Simulation summary

| Formula | Symmetry | Case | Method | Result |
|---|---|---|---|---|
| TiZr3Rh4 | No. 47 | - | r2SCAN meta-GGA | formation energy -0.80 eV per atom |
| Cu2FeSiS4 | Pmn21 | spins up-up-down-down | B1WC | magnetic moment 0.00 μB per atom |
| Mo2FePt9 | No. 123 | at the lattice parameters of Cr2FePt9 | PBEsol+DMFT | largest lasting moment of a d shell in the paramagnet 2.811 μB; largest instantaneous moment of a d shell 2.945 μB |
| SrMnIn3 | Pm-3m | - | DFT-LDA | volume 24.5 Å³ per atom |
| Sc2In2P3F3 | No. 5 | - | sX-LDA | calculated smallest direct gap 0.988 eV |
| MoRu2Ni | No. 123 | - | MACE-MPA-0 (machine-learned potential) | elastic constant C44 152.5 GPa; Poisson's ratio (Hill average) 0.307; longitudinal speed of sound in a polycrystal 6.465 km/s; transverse speed of sound in a polycrystal 3.414 km/s; elastic Debye temperature 477.3 K |
| Ag4Au4Al | Cm | +1% biaxial strain in the (001) plane | EAM (force field) | energy relative to the unstrained cell 0.871 meV/atom; mean in-plane stress, positive in tension 0.788 GPa |
| BaAg2GeSSe3 | Cm | - | r2SCAN-L | volume 26.2 Å³ per atom |